Computed values

compound  space group  functional  result
Zn2Rh3Ti  P4/mmm, No. 123  r²SCAN  mean Bader basin volume (Ti) 8.8 Å³; mean Bader basin volume (Rh) 17.3 Å³; mean Bader basin volume (Zn) 10.9 Å³
V4Zr2Si3C3  C2/c, No. 15  r²SCAN  mean Bader charge (Zr) 1.64 e; mean Bader charge (V) 1.22 e; mean Bader charge (Si) -0.90 e; mean Bader charge (C) -1.82 e
FeCoSr2O6  Cmmm, No. 65  r²SCAN+U  wavelength (dip in reflectance) 520 nm; reflectance (dip in reflectance) 32 %
Sn8Mg8La5  C2/m, No. 12  r²SCAN  elastic constant (C11) 104 GPa; elastic constant (C12) 25.2 GPa; elastic constant (C13) 26.6 GPa; elastic constant (C22) 103 GPa; elastic constant (C23) 36.6 GPa; elastic constant (C33) 86.2 GPa